Simulation summary

platinum pentafluoride [C2/c] was studied in r2SCAN+rVV10, where its atomisation energy per atom including spin-orbit effects equals 3.02 eV per atom.

Within r2SCAN+rVV10 shifted to the HSE06 gap, BaAu2GeS4 [I222] is found to have a na(589 nm) of 2.79, a refractive index nb at 589 nm of 2.75 and a refractive index nc at 589 nm of 2.64.

Within DFT-r2SCAN, Y4Rh4Ga [C2/m] is found to have a stiffness coefficient c46 of 0.0 GPa.

Within DFT-r2SCAN, MgCuIn3 [P21/c] is found to have a Mg–Cu nearest-neighbor distance of 2.77 Å and a Cu–In nearest-neighbor distance of 2.79 Å.